First-principles data

- Ni2Al3 (P-3m1), Ta incorporated on the Al sublattice (Ta_Al), the lowest of the inequivalent sites: RPBE on r2SCAN geometries (remark: not checked against measurements) Ta impurity formation energy, referenced to bulk Ta and bulk Al 1.48 eV